crystal & functional & Si 2p binding energy shift of the right atom [eV] \\
\hline
H3CO–Si(O)(O)–CH2–Si–F dimers at −1% strain & Quantum ESPRESSO (PBE, equivalent core) & 1.52 \\
HO–Si(O)(O)–O–Si–Cl surface dimer under +1% strain & Quantum ESPRESSO (PBE, equivalent core) & 1.77 \\
Cl–Si(O)–Si–Br dimers at +0.72% strain & r2SCAN ΔSCF with a full core hole & 0.71 \\
H-Si(O)-S-Si-Cl dimer structure at +2% strain & r2SCAN ΔSCF with a full core hole & 1.49 \\
NC–Si–NH–Si–H surface dimer & r2SCAN ΔSCF with a full core hole & 0.64 \\
F-Si(O)-O-Si-H dimer structure at +1% strain & VASP (PBE, initial state) & 0.35 \\
F–Si(CH2)–CH2–Si–Cl dimers at +1.5% strain & VASP (PBE, initial state) & 0.59 \\
NH-bridged dimer NC–Si(O)–NH–Si–CCH subjected to +1% strain & VASP (PBE, initial state) & 0.30 \\
+0.5%-strained, S-bridged dimer structure H$_2$N–Si–S–Si–OH & VASP (PBE, half hole) & 1.04 \\
H–Si(NH)–Si–F dimer at a strain of +0.5% & VASP (PBE, half hole) & 0.87 \\
Br–Si(O)–Si–Br dimers at +1% strain & VASP (PBE, half hole) & 0.55 \\
HCC–Si(NH)–S–Si–Cl surface dimer under −1% strain & VASP (PBE, half hole) & 1.22 \\
surface with F–Si(O)–S–Si–CCH dimers at an applied strain of +1% & VASP (PBE, initial state) & 0.48 \\
Br–Si–O–Si–NH2 dimers & VASP (PBE, half hole) & 1.34 \\
Cl–Si–CH2–Si–Cl dimers at +1.2% strain & VASP (PBE, initial state) & 0.43 \\
H-Si(NH)-Si-NH$_2$ surface dimer at ε = +1% & r2SCAN ΔSCF with a full core hole & 0.51 \\
surface of Cl–Si(O)(O)–CH$_2$–Si–F dimers subjected to a strain of −1% & Quantum ESPRESSO (PBE, equivalent core) & 1.48 \\
H3CO–Si–Si–F dimers & VASP (PBE, initial state) & 0.73 \\
F–Si(CH2)–O–Si–H dimers at +2% strain & r2SCAN ΔSCF with a full core hole & 1.13 \\
H$_2$N–Si–NH–Si–Br surface dimer & VASP (PBE, initial state) & 0.94 \\
surface of HO–Si–Si(O)–CN dimers at a strain of +1% & Quantum ESPRESSO (PBE, equivalent core) & 0.87 \\
mixed FSi–SiBr dimer structure (ε = −1.5%) & VASP (PBE, half hole) & 0.69 \\
surface of F–Si(CH$_2$)–NH–Si–Cl dimers subjected to a strain of +1.5% & r2SCAN ΔSCF with a full core hole & 1.53 \\
Si–Si dimer bearing HO– on the left atom and –CH$_3$ on the right & VASP (PBE, initial state) & 0.00 \\
Cl–Si(O)–NH–Si–Cl dimers at +1% strain & VASP (PBE, half hole) & 1.41 \\
HCC–Si–S–Si–F dimers at −1% strain & r2SCAN ΔSCF with a full core hole & 1.31 \\
surface of NC–Si–Si(CH$_2$)–CH$_3$ dimers at a strain of −2% & VASP (PBE, half hole) & 0.25 \\
Cl–Si(O)–NH–Si–SH dimers under +1.2% strain & r2SCAN ΔSCF with a full core hole & 1.10 \\
H-Si-CH$_2$-Si-CH$_3$ dimer configuration subjected to a strain of +0.5% & VASP (PBE, half hole) & 0.67 \\
Cl–Si(O)(O)–Si–Br dimer at a strain of +1% & VASP (PBE, initial state) & 0.49 \\
H–Si(O)(O)–O–Si–OH dimers at +0.5% strain & r2SCAN ΔSCF with a full core hole & 1.75 \\
H3CO–Si–NH–Si–H dimers at +0.5% strain & Quantum ESPRESSO (PBE, equivalent core) & 0.93 \\